DFT results

HfTi2C3 [P-3m1] / r²SCAN / unscreened Drude ħω_p: 3.78 eV / lowest bulk plasmon energy: 11.06 eV / total solar absorptance of an opaque surface: 50 % / luminous transmittance of a 10 nm thick film: 29 % / hyperbolic spectral bandwidth Δ(ħω): 0.00 eV / ⟨ε_2^inter⟩ (800–2500 nm): 26
monoclinic Pd-Au-Zn compound Pd₅Au₂Zn₂ [C2/m] / r²SCAN / unscreened Drude ħω_p: 5.16 eV / minimum unscreened plasma energy over polarizations: 4.64 eV / Q_LSP (−ε′/ε″) at 633 nm: 0.43 / total solar absorptance of an opaque surface: 35 % / luminous transmittance of a 10 nm thick film: 26 % / hyperbolic spectral bandwidth Δ(ħω): 0.00 eV
orthorhombic yttrium gold selenide Y₂AuSe [Cmcm] / r²SCAN / unscreened Drude ħω_p: 3.33 eV / minimum unscreened plasma energy over polarizations: 1.84 eV / lowest bulk plasmon energy: 14.25 eV / Q_LSP (−ε′/ε″) at 633 nm: 0.37 / total solar absorptance of an opaque surface: 48 % / luminous transmittance of a 10 nm thick film: 51 %
tetragonal Y-Pd-Ga compound YPd₅Ga [P4/mmm] / r²SCAN / unscreened Drude ħω_p: 4.31 eV / lowest bulk plasmon energy: 8.80 eV / total solar absorptance of an opaque surface: 48 % / luminous transmittance of a 10 nm thick film: 19 % / hyperbolic spectral bandwidth Δ(ħω): 0.00 eV / ⟨ε_2^inter⟩ (800–2500 nm): 19